Q: What does HSE06-D3(BJ)//r2SCAN+rVV10 give for the reaction Hf* + 4 F* + HI(g) → Hf vacancy + HfF3I(g) + HF(g) at a top Hf atom (originally bonded to 6 F) on amorphous HfF₄ model (1.39 nm² supercell) (remark: r2SCAN+rVV10 missed its lab check on which materials etch; one site of one small amorphous model)?
A: The ΔE_rxn per atom removed (overall reaction) is 2.95 eV.

Q: What does optB88-vdW//rev-vdW-DF2 give for SiCl₃OC(CH₃)(CHC(CH₃)(O)) adsorbed on Ni/Si-terminated NiSi(111) (remark: the same calculation in rev-vdW-DF2 missed its lab check; a lower, chelated state may have been missed)?
A: The ΔE_ads (negative for stable adsorption) is -2.31 eV and the formation energy relative to CH₄(g), H₂O(g), SiH₄(g), HCl(g) and H₂(g) is -0.03 eV.

Q: What does r2SCAN-D4//ωB97X-D3(BJ) give for cleavage of the GeBr–Br bond in gas-phase GeBr₂ (remark: not checked against measurements)?
A: The BDE(0 K) is 3.51 eV.

Task: estimate the ωB97X-D3(BJ) result for gaseous HfI(NMe2)3⁺ (doublet, cation of: tris(dimethylamido)iodohafnium).
Answer: Hirshfeld charge on Hf 0.67 e, Hirshfeld charge on I -0.10 e, Hirshfeld charge of the most electron-rich dimethylamido ligand -0.01 e, highest Hirshfeld charge on an NMe2 ligand 0.41 e, Hf Hirshfeld spin population 0.00 and I Hirshfeld spin population 0.01

Q: What does HSE06 on r2SCAN+rVV10 geometries give for the (314̄0)-plane 180° domain wall of wz-GaN (kinked IDB*, kink spacing 3½ cells, migrating by kink motion, +3% biaxial strain perpendicular to the polar axis) (remark: not checked against measurements; small changes of the gap are unreliable)?
A: The calculated Eg (of a single domain, on the supercell's k-mesh) is 2.80 eV, the calculated Eg (with the walls, on the supercell's k-mesh) is 2.77 eV, the valence band edge relative to the single-domain value is 0.04 eV and the conduction band minimum relative to that of a single domain is 0.01 eV.

Task: estimate the DFT (PBEsol) result for Zr₅Pb₃ intermetallic (#193) (at the r2SCAN equilibrium geometry).
Answer: vF (Fermi-surface average) 3.18 ×10⁵ m/s

Task: estimate the ωB97M-V/SMD//B3LYP-D4 result for the third transition state in the aqueous cleavage of the Si-O bond of Si(OH)3-OSiH3 (a cluster model of SiO2) by two HF (3 further explicit waters, etchant at 1 mol/L, its parts already together, associative path; at this point: Si-O breaks).
Answer: Wiberg index of the scissile Si–O bond to the leaving group 0.21, central Si atomic charge (IAO) 1.96 e and intrinsic atomic orbital (IAO) charge of the departing oxygen -0.88 e

Q: What does DFT (r2SCAN) give for an O atom (bonded to 2 In, 1 Ga and 1 Zn; 3.16 Å from the defect) at interstitial H (charge -1; as H on metal; nearest metals Zn at 1.7 Å, Ga at 1.9 Å, Ga at 2.5 Å, Ga at 2.8 Å and Zn at 3.1 Å) in amorphous In-Ga-Zn oxide (In:Ga:Zn = 1:2:1) (remark: not checked against measurements; a learned potential made the glass; usually not the lowest form at this charge; includes a lasting rearrangement of the glass; without the cell's charged background, about 0.2 eV higher per unit of positive charge; with the core hole its sign may differ)?
A: The initial-state O 1s binding energy relative to the average for oxygen in the defect-free film is 0.27 eV and the initial-state O 1s core-level binding energy shift relative to the same atom in the defect-free structure is -0.03 eV.

Task: estimate the transition-state theory on r2SCAN+rVV10 result for a lone Mo adatom on the Bi-alloyed Cu(111) surface, with Bi in 25% of top-layer sites (remark: not checked against measurements; the adatom is metastable, as it's lower once it enters or rearranges the surface; functionals disagree on its spin; the added element's arrangement is assumed; the prefactor is assumed, and may be tenfold off).
Answer: kex per path, adatom ↔ surface atom (T = 25 °C) 0.014 s⁻¹, kex per path, adatom ↔ surface atom (T = 100 °C) 10 s⁻¹, kex per path, adatom ↔ surface atom (T = 250 °C) 18000 s⁻¹ and kex per path, adatom ↔ surface atom (T = 400 °C) 1.1e+06 s⁻¹

Task: estimate the a collision-limit estimate on ωB97M-V//PBE0-D3(BJ) result for the gas-phase reaction SiMe3(CH2SiMe3) → SiMe3 + CH2SiMe3 (remark: not checked against measurements).
Answer: log10 of an upper bound on the high-pressure rate constant in s⁻¹ at 200 °C -22.7, log10 of an upper bound on the high-pressure rate constant in s⁻¹ at 300 °C -15.1 and log10 of an upper bound on the high-pressure rate constant in s⁻¹ at 400 °C -9.8

Q: What does r2SCAN on HSE06 geometries give for Cl on O's site next to a vacancy of O in monoclinic ZrO2 (P21/c) (charge -2, spin 1/2, on the O site with 4 Zr at a mean 2.21 Å and the O site with 3 Zr at a mean 2.09 Å, about C1 symmetry, nucleus: Zr with 5 O at 2.13 to 2.45 Å and 1 Cl at 2.41 Å, 3.19 Å from the atom with the most spin) (remark: hardly checked against measurements for such a metal; much of the isotropic part may be the PAW potential's error; the isotropic part is numerically unsure by about 3 MHz; the orbital term is left out, and may be large; the isotropic part lacks core polarization; in a test radical the isotropic part was over 25% off the all-electron value)?
A: The ⁹¹Zr isotropic hyperfine coupling constant is -7.01 MHz.

Q: What does ωB97X-D3(BJ) give for gaseous Nb(SiH3)F4?
A: The μ is 0.59 D.